Compound	Space group	System	Functional	Result
monoclinic Br4Cs2I2Te	C2/m, No. 12	-	v2-sregTM	mh* (harmonic average over directions) 1.171 m₀
Al2MgO4 spinel	Fd-3m, No. 227	under uniaxial strain of -3% in the [111] direction	HSEsol	calculated E_gap 7.1 eV
CdAs2	I4122	-	PET-OMat-S (machine-learned potential)	mean phonon thermal conductivity κph at a temperature of 300 K 1.916 W/m-K; κ_lat ⊥ c at 300 K 1.427 W/m-K; c-axis lattice thermal conductivity at 300 K 2.896 W/m-K; mean phonon thermal conductivity κph at 300 K, excluding phonon-isotope scattering 1.925 W/m-K
trigonal S3Se3Te2Ti4	P3m1, No. 156	-	r2SCAN+rVV10	C33 38.14 GPa; C44 7.79 GPa; Poisson's ratio (Voigt–Reuss–Hill average) 0.259